formula; case; theory; remark; quadrupole coupling C_Q of ⁷¹Ga [MHz]; field-gradient asymmetry η
amorphous InGaZnO4 (cooled at 270 K/ps); "Ga atom (with a share of the trapped electrons; neighbours O at 1.81, 1.84, 1.84 and 1.93 Å; nearest metal In at 3.00 Å; 2.29 Å from the defect) at an O vacancy (charge 0; the missing O was bonded to 1 In, 1 Ga and 2 Zn; nearest metals In at 1.6 Å, Zn at 1.8 Å, Ga at 2.3 Å, Zn at 2.8 Å and Ga at 3.4 Å)"; DFT-r2SCAN; "such values missed their lab check; a learned potential made the glass"; 20.6; 0.21